compound	space group	system	method	remark	defect formation energy [eV]
In6Al2P5As3	P1	neutral As vacancy (next to 1 Al and 3 In), 32-atom cell, from the pure elements	HSE	doubtful: it includes the strain energy of another functional's geometry	3.35
YSc2Al3N6	P-3m1	neutral Sc-on-Y antisite defect (Sc_Y), 48-atom simulation cell, with respect to the elemental phases	r²SCAN+rVV10	-	-1.24
ZrPt6Cu	P4/mmm	neutral Cu-on-Pt antisite defect (Cu_Pt) (next to 4 Cu and 8 Pt), 32-atom simulation cell, with respect to the elemental phases	r²SCAN	-	0.11
Ca2PtNiN	P4/mmm	neutral Ca vacancy defect (Vac_Ca), 30-atom simulation cell, with respect to the elemental phases	r²SCAN+rVV10	-	4.22
Ca2Pd3NiAs4	P-4m2	neutral Ni-on-As antisite defect (Ni_As) (site 2 of 3), 30-atom simulation cell, with respect to the elemental phases	PET-OMat-S (machine-learned potential)	-	0.70
MgHgZn4S6	P3m1	neutral S vacancy (site 2 of 6), 36-atom cell, from the pure elements	r²SCAN	-	4.07
Y4Sb3Bi	Pm-3m	neutral Y vacancy (next to 6 Sb), 32-atom cell, from the pure elements	r²SCAN+rVV10	-	5.46
V7Ge	I4/mmm	neutral vanadium vacancy defect (Va_V) (site 1 of 3), 32-atom supercell, Ge-rich conditions	PET-OMAD-S (machine-learned potential)	-	1.29
La4Zr3O12	R-3	neutral Zr vacancy defect (Vac_Zr) (site 1 of 2), 38-atom simulation cell, with respect to the elemental phases	r²SCAN	-	17.16
Hf3TiC2N2	P4/mmm	neutral N-on-C antisite defect (N_C) (next to 6 Hf), 32-atom simulation cell, with respect to the elemental phases	GGA-PBEsol	-	-1.83
CoPtNi3Al5	P4mm	neutral Al vacancy defect (Vac_Al) (site 5 of 5), 40-atom simulation cell, with respect to the elemental phases	r²SCAN	-	2.75
Ag4Cu3	R3m	neutral Ag self-interstitial (Ag_i), 28-atom supercell, Ag-rich conditions	r²SCAN+D3(BJ)	doubtful: it includes the strain energy of another functional's geometry	1.47
Ta2W2S7Te	P1	neutral Ta vacancy defect (Vac_Ta) (6-fold site), 24-atom simulation cell, with respect to the elemental phases	PET-OMAD-S (machine-learned potential)	doubtful: it includes the strain energy of another functional's geometry	6.85
Hf3Zr2Se6Te4	P3m1	neutral Se vacancy defect (Vac_Se) (site 1 of 6), 45-atom simulation cell, with respect to the elemental phases	rVV10	-	3.55
CsLiSeO4	F-43m	neutral Li vacancy defect (Vac_Li), 56-atom simulation cell, with respect to the elemental phases	GGA-PBEsol	-	5.16
Ti3CN2	P4/nmm	neutral Ti vacancy (next to 6 N), 48-atom cell, from the pure elements	HSE	doubtful: it includes the strain energy of another functional's geometry	3.38
TaS2H	R3m	neutral Ta vacancy defect (Vac_Ta), 28-atom simulation cell, with respect to the elemental phases	MS-B86bl	doubtful: it includes the strain energy of another functional's geometry	9.58
NbW2SnS8	P3m1	neutral W vacancy defect (Vac_W) (site 2 of 2), 36-atom simulation cell, with respect to the elemental phases	r²SCAN+rVV10	-	5.18
WPt	Amm2	neutral Pt-on-W antisite (next to 8 Pt and 4 W), 36-atom cell, Pt-rich	r²SCAN	-	0.28
Ti3TaRu4	P4/mmm	neutral Ta vacancy, 32-atom cell, from the pure elements	r²SCAN+D3(BJ)+SOC	doubtful: it includes the strain energy of another functional's geometry	2.37
Sr3LaTaAl3O12	Amm2	neutral Sr vacancy (site 1 of 2), 40-atom cell, from the pure elements	r²SCAN	-	9.62
CrTiZrN3	I4mm	neutral N vacancy defect (Vac_N) (next to 4 Cr, 1 Ti and 1 Zr), 30-atom simulation cell, with respect to the elemental phases	r²SCAN+rVV10	-	2.55
YAu2GaAl	P4/nmm	neutral Ga vacancy defect (Vac_Ga), 30-atom simulation cell, with respect to the elemental phases	HSE	doubtful: it includes the strain energy of another functional's geometry	1.48
Ca3CuIn3Si2	P31m	neutral O at an interstitial site (O_i), 27-atom simulation cell, with respect to the elemental phases	r²SCAN+D3(BJ)	-	-3.65
Pb2SnS2Te	P-3m1	neutral Te-on-S antisite defect (Te_S), 24-atom simulation cell, with respect to the elemental phases	r²SCAN	-	0.43
As2Te5	C2/m	neutral As-on-Te antisite (2-fold site), 35-atom cell, Te-rich	r²SCAN+D3(BJ)	doubtful: it includes the strain energy of another functional's geometry	0.41
Cs3PdH5	P4/mbm	neutral H vacancy defect (Vac_H) (1-fold site), 36-atom simulation cell, with respect to the elemental phases	r²SCAN	-	1.17
P	Amm2	neutral P vacancy (site 4 of 4), 24-atom cell, from the pure elements	HSE06+D3(BJ)	doubtful: it includes the strain energy of another functional's geometry	2.07
InAl5P2As4	Pm	neutral As vacancy defect (Vac_As) (site 3 of 4), 24-atom simulation cell, with respect to the elemental phases	GGA-PBEsol	-	3.07
In3AlAs3Sb	Pmm2	neutral Sb vacancy defect (Vac_Sb), 32-atom simulation cell, with respect to the elemental phases	r²SCAN	-	3.20
Ge3Si13	P1	neutral Si vacancy defect (Vac_Si) (site 3 of 7), 32-atom supercell, Si-rich conditions	WC	doubtful: it includes the strain energy of another functional's geometry	3.17
La4InGe	P21/m	neutral La vacancy defect (Vac_La) (next to 2 Ge and 1 In), 24-atom simulation cell, with respect to the elemental phases	HSE	doubtful: it includes the strain energy of another functional's geometry	0.67